We ran r2SCAN meta-GGA on VTi$_2$Si$_2$C$_5$ [P3m1] (+1.5% biaxial strain in the (11-20) plane) and found that its electronic DOS in a window of about ±0.2 eV centered on the Fermi energy is 0.361 states/eV per atom, its spin polarisation in the vicinity of the Fermi level is 58.03 % and its largest local spin magnetic moment μ$_{spin}$ is 0.541 μB.
When HfNb$_3$N$_2$ [P4mm] is calculated with HSE06 hybrid DFT, the electronic DOS in a window of about ±0.2 eV centered on the Fermi energy is 0.499 states/eV per atom, the isotropic shear modulus μ (Hill approximation) is 118.4 GPa, the polycrystalline Young's modulus (Hill) is 303.2 GPa, the elastic stiffness constant C$_{11}$ is 377.8 GPa, the elastic stiffness constant C$_{12}$ is 147.8 GPa and the elastic stiffness constant C$_{13}$ is 152.7 GPa.
We ran PET-MAD-S 1.6 (machine-learned potential) on La$_3$Sb$_2$Te [P6$_3$/mmc] and found that its elastic stiffness constant C$_{44}$ is 36.85 GPa, its polycrystalline Poisson's ratio ν (Hill average) is 0.277, its polycrystalline longitudinal sound velocity is 3.737 km/s, its v$_t$ (polycrystal) is 2.075 km/s and its Debye temperature Θ$_D$ from the average sound velocity is 209.9 K.
When Cu$_2$HgSiSTe$_3$ [Cm] is calculated with HSE06 hybrid DFT, the calculated band-gap energy is 0.92 eV.